First-principles data

Calculations on the 3-layer microtwin on (111) in Al1 As1 in F-43m (both boundaries taken together, periodic images 59 Å apart) with TASK on r2SCAN geometries (remark: not checked against measurements; a shift away from the gap comes only from the repetition) yield a theoretical BGN of -0.016 eV, a VBM shift relative to the perfect crystal of 0.018 eV and a conduction band minimum relative to that of the pristine bulk of 0.034 eV.

Calculations on the inversion domain boundary of the type IDB* on (10-10) in CdS in P63mc (repeated every 29 Å) with TASK on r2SCAN geometries (remark: not checked against measurements; a shift away from the gap comes only from the repetition) yield a theoretical BGN of -0.010 eV, a VBM shift relative to the perfect crystal of 0.012 eV and a conduction band minimum relative to that of the pristine bulk of 0.022 eV.

With HSE06 on r2SCAN geometries, we obtain for the (111) intrinsic stacking fault in B1 N1 in F-43m (normal strain of −3% across the plane (negative = compressive), σ⊥ held at the resulting value and its work included, one per 47 Å in a periodic cell) (remark: not checked against measurements; a shift away from the gap comes only from the repetition) a theoretical BGN of -0.046 eV, a VBM shift relative to the perfect crystal of -0.009 eV and a conduction band minimum relative to that of the pristine bulk of 0.036 eV.

With TASK on r2SCAN geometries, we obtain for the I2 stacking fault on (0001) in ZnO in P63mc (under 3% compressive strain along the plane's normal, counting the work against that constant stress, repeated every 51 Å) (remark: not checked against measurements) a theoretical BGN of 0.122 eV, a VBM shift relative to the perfect crystal of 0.068 eV and a conduction band minimum relative to that of the pristine bulk of -0.054 eV.

With TASK on r2SCAN geometries, we obtain for the (110) antiphase boundary in Al1 N1 in F-43m (after in-plane rigid-body translation from the ideal structure, repeat period 30 Å) (remark: not checked against measurements) a theoretical BGN of 3.694 eV, a VBM shift relative to the perfect crystal of 2.839 eV and a conduction band minimum relative to that of the pristine bulk of -0.855 eV.

Calculations on the (4,2) single Shockley-type stacking fault on (0001) in C1 Si1 in P63mc (6H polytype, Zhdanov symbol read towards the Si-terminated face, out-of-plane strain of −3% (compressive), enthalpy at that constant stress, fault-fault separation of 44 Å) with r²SCAN (remark: not checked against measurements; a shift away from the gap comes only from the repetition) yield a theoretical BGN of 0.235 eV, a VBM shift relative to the perfect crystal of -0.009 eV and a conduction band minimum relative to that of the pristine bulk of -0.244 eV.

Calculations on the inversion boundary (IDB* model) with (11-20) boundary plane in Ga1 N1 in P63mc (with a periodicity of 30 Å) with TASK on r2SCAN geometries (remark: not checked against measurements; a shift away from the gap comes only from the repetition) yield a theoretical BGN of -0.003 eV, a VBM shift relative to the perfect crystal of 0.017 eV and a conduction band minimum relative to that of the pristine bulk of 0.020 eV.

With r²SCAN, we obtain for the growth-type intrinsic stacking fault (I1) on (0001) in Be1 O1 in P63mc (ε∥ = +2% (biaxial, in-plane, tension positive), repeat distance 50 Å) (remark: not checked against measurements) a theoretical BGN of 0.031 eV, a VBM shift relative to the perfect crystal of 0.010 eV and a conduction band minimum relative to that of the pristine bulk of -0.021 eV.

With r²SCAN, we obtain for the (0001) lamella of four cubic-stacked layers in Ga1 P1 in P63mc (both boundaries taken together, periodic images 57 Å apart) (remark: not checked against measurements; a shift away from the gap comes only from the repetition) a theoretical BGN of -0.022 eV, a VBM shift relative to the perfect crystal of -0.010 eV and a conduction band minimum relative to that of the pristine bulk of 0.012 eV.

Calculations on the intrinsic stacking fault on (111) in GaAs in F-43m (under 3% tensile strain along the plane's normal, counting the work against that constant stress, repeated every 47 Å) with HSE06 on r2SCAN geometries (remark: not checked against measurements; a shift away from the gap comes only from the repetition) yield a theoretical BGN of 0.012 eV, a VBM shift relative to the perfect crystal of 0.020 eV and a conduction band minimum relative to that of the pristine bulk of 0.007 eV.

With HSE06 on r2SCAN geometries, we obtain for the inversion boundary (IDB* model) with (10-10) boundary plane in S1 Zn1 in P63mc (after in-plane rigid-body translation from the ideal structure, repeat period 30 Å) (remark: not checked against measurements; a shift away from the gap comes only from the repetition) a theoretical BGN of -0.019 eV, a VBM shift relative to the perfect crystal of -0.003 eV and a conduction band minimum relative to that of the pristine bulk of 0.016 eV.

Calculations on the coherent twin boundary on (111) in ZnSe in F-43m (a rotation twin, under 2% compressive biaxial strain in the plane, repeated every 36 Å) with r²SCAN (remark: not checked against measurements; a shift away from the gap comes only from the repetition) yield a theoretical BGN of -0.002 eV, a VBM shift relative to the perfect crystal of 0.003 eV and a conduction band minimum relative to that of the pristine bulk of 0.005 eV.

With r²SCAN, we obtain for the intrinsic stacking fault on (111) in Ge in Fd-3m (repeated every 46 Å) (remark: not checked against measurements) a theoretical BGN of 0.058 eV, a VBM shift relative to the perfect crystal of 0.043 eV and a conduction band minimum relative to that of the pristine bulk of -0.015 eV.

With HSE06 on r2SCAN geometries, we obtain for the (111) CTB in Al1 Sb1 in F-43m (rotation-type twin, normal tensile strain ε⊥ = 3%, enthalpy at the fixed stress of that strain, twin-to-twin separation 36 Å) (remark: not checked against measurements; a shift away from the gap comes only from the repetition) a theoretical BGN of 0.007 eV, a VBM shift relative to the perfect crystal of 0.012 eV and a conduction band minimum relative to that of the pristine bulk of 0.005 eV.

Calculations on the (111) intrinsic stacking fault in In1 Sb1 in F-43m (εzz = +3% (z ∥ plane normal), enthalpy at the corresponding fixed σzz, repeat distance 43 Å) with TASK on r2SCAN geometries (remark: not checked against measurements; a shift away from the gap comes only from the repetition) yield a theoretical BGN of -0.006 eV, a VBM shift relative to the perfect crystal of 0.007 eV and a conduction band minimum relative to that of the pristine bulk of 0.013 eV.

With HSE06 on r2SCAN geometries, we obtain for the (11-20) prismatic stacking fault in Cd1 Se1 in P63mc (periodic array of 1/2[1-101] faults at 31 Å intervals) (remark: not checked against measurements; a shift away from the gap comes only from the repetition) a theoretical BGN of 0.032 eV, a VBM shift relative to the perfect crystal of 0.060 eV and a conduction band minimum relative to that of the pristine bulk of 0.028 eV.

Calculations on the growth-type intrinsic stacking fault (I1) on (0001) in In1 P1 in P63mc (with a periodicity of 51 Å) with TASK on r2SCAN geometries (remark: not checked against measurements; a shift away from the gap comes only from the repetition) yield a theoretical BGN of 0.008 eV, a VBM shift relative to the perfect crystal of -0.002 eV and a conduction band minimum relative to that of the pristine bulk of -0.010 eV.

With TASK on r2SCAN geometries, we obtain for the coherent twin on (111) whose composition plane is an anion layer in Pb1 Se1 in Fm-3m (with a periodicity of 28 Å) (remark: not checked against measurements) a theoretical BGN of 0.084 eV, a VBM shift relative to the perfect crystal of 0.028 eV and a conduction band minimum relative to that of the pristine bulk of -0.056 eV.

Calculations on the coherent twin on (111) whose composition plane is an anion layer in Mg1 O1 in Fm-3m (with a periodicity of 29 Å) with TASK on r2SCAN geometries (remark: not checked against measurements; a shift away from the gap comes only from the repetition) yield a theoretical BGN of 0.385 eV, a VBM shift relative to the perfect crystal of 0.388 eV and a conduction band minimum relative to that of the pristine bulk of 0.003 eV.

Calculations on the intrinsic stacking fault on (111) in InAs in F-43m (under 3% compressive strain along the plane's normal, counting the work against that constant stress, repeated every 48 Å) with HSE06 on r2SCAN geometries (remark: not checked against measurements; the cell has little or no gap; a shift away from the gap comes only from the repetition) yield a theoretical BGN of -0.016 eV, a VBM shift relative to the perfect crystal of -0.005 eV and a conduction band minimum relative to that of the pristine bulk of 0.011 eV.

Calculations on the inversion boundary (IDB* model) with (11-20) boundary plane in In1 N1 in P63mc (with a periodicity of 30 Å) with r²SCAN (remark: not checked against measurements; a shift away from the gap comes only from the repetition) yield a theoretical BGN of -0.008 eV, a VBM shift relative to the perfect crystal of 0.004 eV and a conduction band minimum relative to that of the pristine bulk of 0.012 eV.

With HSE06 on r2SCAN geometries, we obtain for the (110) antiphase boundary in Cd1 Te1 in F-43m (periodic faults 30 Å apart, after lateral sliding from ideal registry, at −3% strain along the plane normal, accounting for work done against the constant load) (remark: not checked against measurements) a theoretical BGN of 0.586 eV, a VBM shift relative to the perfect crystal of 0.464 eV, a conduction band minimum relative to that of the pristine bulk of -0.123 eV and a theoretical band gap of the perfect crystal of 1.499 eV.

Calculations on the coherent twin boundary on (111) in BP in F-43m (a rotation twin, repeated every 34 Å) with HSE06 on r2SCAN geometries (remark: not checked against measurements; a shift away from the gap comes only from the repetition) yield a theoretical BGN of -0.032 eV, a VBM shift relative to the perfect crystal of 0.025 eV and a conduction band minimum relative to that of the pristine bulk of 0.057 eV.

With TASK on r2SCAN geometries, we obtain for the (111) CTB in C in Fd-3m (with a periodicity of 35 Å) (remark: not checked against measurements; a shift away from the gap comes only from the repetition) a theoretical BGN of -0.034 eV, a VBM shift relative to the perfect crystal of 0.020 eV and a conduction band minimum relative to that of the pristine bulk of 0.054 eV.